Calculated properties

When rhombohedral Cr2Mo6Ti3Zr (R3m) is calculated with AM05, the density of states within about 0.4 eV of the Fermi energy is 0.706 states/eV per atom.